{"formula": "platinum dialuminide (PtAl2)", "sg": "Fm-3m", "case": "fluorite-type structure, in shear on (111) along [11-2], other stresses relaxed", "xc": "r2SCAN", "volume strain εV under 1.4% applied shear strain [%]": 0.0, "volume strain εV under 3.5% applied shear strain [%]": 0.0, "volume strain εV under 7% applied shear strain [%]": 0.0, "volume strain εV under 10.5% applied shear strain [%]": 0.1, "volume strain εV under 14% applied shear strain [%]": 0.1}